BaPbTi2O6 (space group Amm2), -1.5% biaxial strain in the (001) plane; DFT-PBEsol; a-axis lattice constant 7.732 Å; b-axis length 5.550 Å; lattice constant c 5.750 Å; ρ 7.217 g/cm3; average distance from each atom to its closest neighbor 2.024 Å; smallest first-neighbour distance of titanium 1.854 Å
W3NbSe5Te3 (space group Cm, #8), +1% biaxial strain in the (100) plane; PBE+D3(BJ); a-axis lattice constant 26.52 Å; b-axis length 3.433 Å; lattice constant c 5.946 Å; ρ 8.952 g/cm3; average distance from each atom to its closest neighbor 2.595 Å; smallest first-neighbour distance of tellurium 2.716 Å
LuCsCl4 (space group R-3m, #166); DFT-PBEsol; a-axis lattice constant 4.823 Å; lattice constant c 26.31 Å; ρ 4.228 g/cm3; average distance from each atom to its closest neighbor 2.767 Å
NbVHfN3 (space group Imm2, #44), at 16 GPa; DFT-PBEsol; a-axis lattice constant 3.012 Å; b-axis length 4.272 Å; lattice constant c 9.154 Å; ρ 10.27 g/cm3; average distance from each atom to its closest neighbor 2.094 Å
Sr2ZrSnO6 (space group Amm2); DFT-PBE; a-axis lattice constant 8.243 Å; b-axis length 5.876 Å; lattice constant c 5.879 Å; ρ 5.612 g/cm3; average distance from each atom to its closest neighbor 2.219 Å; shortest interatomic distance involving Sn 2.040 Å
RuCuGa2 (space group P4/mmm), at 6 GPa; DFT-PBE; a-axis lattice constant 3.110 Å; lattice constant c 5.557 Å; ρ 9.396 g/cm3; average distance from each atom to its closest neighbor 2.598 Å; average Cu-site bond length (8 nearest neighbors) 2.607 Å
Si3CGe2 (space group Cm, #8), -1% biaxial strain in the (010) plane; DFT-PBEsol; a-axis lattice constant 15.70 Å; b-axis length 3.654 Å; lattice constant c 7.287 Å; ρ 3.953 g/cm3; average distance from each atom to its closest neighbor 2.101 Å; smallest first-neighbour distance of germanium 2.267 Å
EuNi3Al6 (space group Pmmn); PBE+U; a-axis lattice constant 4.080 Å; b-axis length 7.033 Å; lattice constant c 11.21 Å